First-principles data

crystal & symmetry & case & method & remark & result \\
\hline
amorphous In-Ga-Zn oxide (In:Ga:Zn = 5:1:3) & - & Zn atom (bonded to 4 O; 2.81 Å from the defect) at interstitial H (charge -1; as a hydroxyl; nearest metals Zn at 2.5 Å, Zn at 2.8 Å, In at 2.8 Å, In at 2.8 Å and Zn at 2.8 Å) & HSE06 on r2SCAN geometries & such values missed their lab check; a learned potential made the glass; it may ionize in a larger cell; metals trap two of the electrons, and in HSE06 such forms are almost never as stable as charge +1; includes a lasting rearrangement of the glass & ⁶⁷Zn quadrupole coupling constant (C_Q) 22.6 MHz \\
free-standing (010) slab of polar orthorhombic (Pca21) HfO2 with 6 cation layers & - & polar axis c, with 1 × (O added as a peroxide) on each face per 26 Å² cell & PBEsol on r2SCAN+rVV10 geometries & not checked against measurements; the bare film is only metastable & ΔE per O added as peroxide (from bare film + O2, ΔE < 0 favourable) 0.073 eV \\
otherwise H-terminated Si(001)-(2×1) & - & reaction Sb(CH3)3(g) → Sb(CH3)2* + CH3* (dissociative adsorption) at the two atoms of one dimer (bare Si and bare Si), 2.36 nm² cell & transition-state theory on r2SCAN+rVV10 & this method missed its lab check on barriers & base-10 logarithm of the forward reaction rate (s⁻¹ per vacant site) for the gaseous reactant at 1 Torr and 400 °C 0.9; base-10 logarithm of the forward reaction rate (s⁻¹ per vacant site) for the gaseous reactant at 1 Torr and 600 °C 1.1; base-10 logarithm of the forward reaction rate (s⁻¹ per vacant site) for the gaseous reactant at 1 Torr and 800 °C 1.2; base-10 logarithm of the forward reaction rate (s⁻¹ per vacant site) for the gaseous reactant at 1 Torr and 1000 °C 1.4; log10(k/s⁻¹) from the adsorbed state at 400 °C 2.0; log10(k/s⁻¹) from the adsorbed state at 600 °C 4.4 \\
amorphous indium gallium zinc oxide with an atomic ratio of In:Ga:Zn = 2:1:3 & - & O atom (bonded to 3 In and 1 Zn; 3.75 Å from the defect) at an O vacancy (charge +2; the missing O was bonded to 2 In and 2 Zn; nearest metals Zn at 2.1 Å, In at 2.3 Å, In at 2.3 Å, Zn at 2.4 Å and Zn at 3.5 Å) & r²SCAN & such values missed their lab check; a learned potential made the glass & ¹⁷O quadrupole coupling constant (C_Q) -2.44 MHz; asymmetry parameter η of the electric field gradient tensor 0.89 \\
IrSi & Pnma & Bi on Ir's site & RPBE on r2SCAN geometries & not checked against measurements & heat of solution of bismuth (references: bulk Bi and bulk Ir) 3.96 eV \\
amorphous-phase In2O3 & - & O atom (neighbours In at 2.15 Å (which has 5 O), In at 2.16 Å (5 O), In at 2.27 Å (4 O), In at 2.33 Å (6 O); 2.94 Å from the defect) at an O vacancy (charge 0; the missing O was bonded to 3 In; nearest metals In at 1.9 Å, In at 2.0 Å, In at 2.3 Å, In at 2.5 Å and In at 3.4 Å) & r2SCAN with a full core hole & such values missed their lab check; a learned potential made the glass; it may ionize in a larger cell; includes a lasting rearrangement of the glass & shift in the O K-edge absorption threshold with respect to the same atom without the defect 0.35 eV; O K-edge XAS centroid shift vs. the same atom in the defect-free structure -0.08 eV \\
β-Si3N4 & P6_3/m, no. 176 & complex of a P-for-Si substitution and a Ge-for-Si substitution, net spin 1 μB at charge -2 and 0 μB at charge -3 & HSE06 & it has rearranged away from the named sites; one charge is never the lowest (negative U); the pair isn't bound at some charges & ε(−2/−3) − E_v 4.65 eV; E_c − ε(−2/−3) 1.12 eV \\
C & Fd-3m, no. 227 & substitutional Sb on the C site at the (111) intrinsic stacking fault, charge 0, with its carrier, as in a heavily doped crystal & PBEsol on rescaled r2SCAN geometries (VASP) & not checked against measurements & segregation energy at the site closest to the fault plane (negative = bound) -0.608 eV \\
transition state of the gas-phase protolysis Ru(Me-amd)2(CO)2 + HCl → Ru(Me-amd)Cl(CO)2 + HMe-amd & - & singlet path, step 2 of 2; HMe-amd: N,N'-dimethylacetamidine, Me-amd: N,N'-dimethylacetamidinate & ωB97X-D3(BJ) & - & imaginary frequency magnitude 104 cm^-1; net charge of the first reactant fragment from Hirshfeld population analysis 0.42 e \\
single Co adatom on Mo(110) covered by one pseudomorphic Ru layer & - & - & transition-state theory on PBEsol & not checked against measurements; the adatom is partly embedded, or the surface buckles under it; probably depends on the cell's size; the added element's arrangement is assumed; the prefactor is assumed, and may be tenfold off & k_ex per path, adatom ↔ surface atom (T = 25 °C) 3000 s⁻¹; k_ex per path, adatom ↔ surface atom (T = 100 °C) 280000 s⁻¹; k_ex per path, adatom ↔ surface atom (T = 250 °C) 5.4e+07 s⁻¹; k_ex per path, adatom ↔ surface atom (T = 400 °C) 1.1e+09 s⁻¹ \\
CuCl(110) & - & reaction Cu* + Cl* + CO(g) → Cu vacancy + CuCl(CO)(g) at a top Cu atom (originally bonded to 3 Cl), 1.60 nm² cell & rev-vdW-DF2//r2SCAN+rVV10 & not checked against measurements; the whole slab distorted, so it may not be the real surface & net reaction energy per atom removed 0.43 eV \\
dissociation of adsorbed AlH(CH3) into Al(CH3)* and H* on Al-terminated NiAl(100) & - & - & rev-vdW-DF2 & this method missed its lab check & E_TS − E_IS, with the adsorbed reactant as initial state 0.37 eV \\
Rh(111) (clean surface) & - & F atom (in F5W; bonded to W, and to Rh of the surface; one of 2 alike) of the adsorbed product of the step WF6 → WF5* + F*, coverage 1.01 per nm² & RPBE ΔSCF on r2SCAN+rVV10 geometries & not checked against measurements; the product may have lower forms & ΔBE(F 1s) vs. F bonded to W in WF6(g) (adsorbate-free surface work function Φ added) -4.17 eV \\
gas-phase abstraction reaction of WOF4 with SiH3 to give WOF3 and SiH3F & - & - & PW6B95-D3(BJ)//ωB97X-D3(BJ) & the same calculation in ωB97M-V missed its lab check on activation energies; a lower saddle may exist; strong spin-orbit coupling is left out & 298 K activation enthalpy for the doublet channel measured from the separated-reactant asymptote 9.6 kJ/mol \\
amorphous In-Ga-Zn oxide (In:Ga:Zn = 2:3:1) & - & O atom (bonded to 1 In and 2 Ga; 3.67 Å from the defect) at interstitial H (charge -1; as a hydroxyl; nearest metals Ga at 2.4 Å, Ga at 2.8 Å, Zn at 2.8 Å, In at 2.9 Å and In at 3.1 Å) & LAK on r2SCAN geometries & such values missed their lab check; a learned potential made the glass; it may ionize in a larger cell; metals trap two of the electrons, and in HSE06 such forms are almost never as stable as charge +1; includes a lasting rearrangement of the glass & ¹⁷O quadrupole coupling constant (C_Q) 4.83 MHz \\
H diffusion along the coincidence interface of Rh(111) with N-terminated WC-type TaN(0001) & - & matched at 16:13 surface cells, rotated by 13.9°, TaN strained by 1.5% and 1.5% & r²SCAN & this method missed its lab check; an idealized interface & E_m of interstitial H along [-101] 0.32 eV; E_m of interstitial H along [1-21] 0.32 eV \\
4H-SiC (P63mc) with V on 2.78% of the Si sites (1.3×10²¹ cm⁻³) & - & periodic array of neutral dopants, site beside 4 C (quasi-cubic), at the undoped r2SCAN lattice, site symmetry m, no spin-orbit coupling & TASK on r2SCAN geometries & not checked against measurements; another form is close in energy, and other methods may prefer it & net magnetisation per impurity atom 1 Bohr magnetons; local magnetic moment of V 1.11 Bohr magnetons; spin moment on the atoms adjacent to V -0.16 Bohr magnetons \\
10-cation-layer free-standing (010) slab of C2/m θ-Al2O3 & - & indexed on a 11.8 × 2.9 × 5.6 Å cell, with 3 H2O taken up on each face per 64 Å² cell & r2SCAN+rVV10 & not checked against measurements & vertical distance from cation layer 1 to cation layer 2, counted from the surface and averaged over the upper and lower faces 1.359 Å; vertical distance from cation layer 2 to cation layer 3, counted from the surface and averaged over the upper and lower faces 1.501 Å; vertical distance from cation layer 3 to cation layer 4, counted from the surface and averaged over the upper and lower faces 1.440 Å; vertical distance from cation layer 4 to cation layer 5, counted from the surface and averaged over the upper and lower faces 1.459 Å; vertical distance from cation layer 5 to cation layer 6, counted from the surface and averaged over the upper and lower faces 1.449 Å \\
low-density a-InGaZnO4 (ρ = 4.75 g/cm³) & - & O atom (neighbours In at 2.00 Å (which has 5 O), In at 2.07 Å (6 O), In at 2.09 Å (5 O)), defect-free, quenched sample 5, 1 eV broadening, energy scale calibrated to ZnO's measured peak & r2SCAN with half a core hole & not checked against measurements; a learned potential made the glass & O K-edge XANES peak height (absolute cross section, peak 1 of 3) 0.97 Mb; σ_abs at O K-edge peak 2 of 3 0.80 Mb; O K-edge XAS peak height (absolute cross section, 3rd of 3 peaks) 0.84 Mb \\
Pt(CH3)2(CO)2 adsorbed on Si-terminated PtSi(011) (axes b < a < c) with 15.8 Si per nm² adsorbed beforehand & - & 1.58 nm² cell & rev-vdW-DF2 & this method missed its lab check on clean surfaces; the surface itself rearranges; the search may have missed a lower arrangement of the layer & surface binding energy of the adsorbate, E_b (negative if bound) -1.08 eV \\
gas-phase oxidative addition Rh(C2H4)(acac) + GeH4 -> RhH(C2H4)(GeH3)(acac) (acac = acetylacetonate) & - & acac: acetylacetonate & ωB97M-V//ωB97X-D3(BJ) & this method missed its lab check on transition metals' reaction enthalpies; the bond is only partly broken in the product & enthalpy change of the reaction at 298 K -135.6 kJ/mol; reaction Gibbs free energy (T = 100 °C, p = 1 bar) -79.9 kJ/mol; reaction Gibbs free energy (T = 200 °C, p = 1 bar) -64.6 kJ/mol; reaction Gibbs free energy (T = 300 °C, p = 1 bar) -49.5 kJ/mol; reaction Gibbs free energy (T = 400 °C, p = 1 bar) -34.5 kJ/mol \\
InP & - & complex of a N-for-P substitution and a Mg-for-In substitution, charge -1, C3v symmetry & HSE06 at r2SCAN's lattice & - & length of the Mg–N bond at the defect center in a supercell of 64 lattice sites with single-k-point sampling 2.143 Å \\
gaseous Ni(CO)3(CNMe)⁻ & - & doublet, in loosely held pieces, anion of: tricarbonyl(methyl isocyanide)nickel & ωB97X-D3(BJ) & - & shortest Ni–C interatomic distance 1.773 Å \\
Mo(PF3)3 adsorbed on Si-terminated Mo5Si3(110) & - & - & rev-vdW-DF2 & this method missed its lab check & formation energy taking Mo(s), HF(g), PH3(g) and H2(g) as the reference states -7.15 eV \\